DFT results

## Ge3Sn3N8 (Imm2, orthorhombic)
optB88-vdW results
energy of formation: 0.0 eV per atom

## VHfTaC3 (P-3m1, trigonal)
PBE results
energy of formation: -0.7 eV per atom

## CrTiVN3 (P-3m1, trigonal)
WC results
remark: doubtful: it includes the strain energy of another functional's geometry
energy of formation: -1.4 eV per atom

## Lu2Mn2O7 (Fd-3m)
PBE+U results
energy of formation: -2.9 eV per atom

## Al3PAs2 (Imm2, orthorhombic)
r2SCAN results
energy of formation: -0.7 eV per atom

## Ba3SrSi8 (Cmmm, orthorhombic)
PBE results
remark: doubtful: it includes the strain energy of another functional's geometry
energy of formation: -0.3 eV per atom

## TaWMo2 (P2/m, monoclinic)
LDA results
remark: doubtful: it includes the strain energy of another functional's geometry
energy of formation: -0.1 eV per atom

## AuBiTe2 (P3m1, trigonal)
LDA results
remark: doubtful: it includes the strain energy of another functional's geometry
energy of formation: 0.1 eV per atom

## AuLiGa (F-43m, cubic)
PBEsol results
energy of formation: -0.3 eV per atom

## NiCu3 (C2/m)
PET-OMat-S (machine-learned potential) results
energy of formation: 0.0 eV per atom

## Pb3ZnSe4 (R-3m, rhombohedral)
SCAN results
remark: doubtful: it includes the strain energy of another functional's geometry
energy of formation: -0.5 eV per atom

## Ni2CoPtAl4 (P4/mmm, tetragonal)
WC results
remark: doubtful: it includes the strain energy of another functional's geometry
energy of formation: -0.7 eV per atom

## Ga7P3Sb4 (Imm2, orthorhombic)
PET-OMat-S (machine-learned potential) results
energy of formation: -0.2 eV per atom

## ZnAl2S2Se2 (Cmm2, orthorhombic)
LDA results
energy of formation: -0.9 eV per atom

## PbSnO3 (P4mm, tetragonal)
LDA results
energy of formation: -1.7 eV per atom

## SnSi3C2Ge2 (Pm, monoclinic)
r2SCAN results
remark: doubtful: it includes the strain energy of another functional's geometry
energy of formation: 0.2 eV per atom